Computed values

r²SCAN+rVV10 predicts that potassium sodium silver antimonide (KNaAgSb) (P21/m) has a Bader partial charge averaged over K sites of 0.74 e, a Bader partial charge averaged over Na sites of 0.81 e, a Bader partial charge averaged over Ag sites of -0.32 e and a Bader partial charge averaged over Sb sites of -1.23 e.